Simulation summary

Formula; Space group; Theory; Density of states within about 0.2 eV of the Fermi level [states/eV per atom]
Nb8V; I4/mmm, #139; r2SCAN-L; 1.484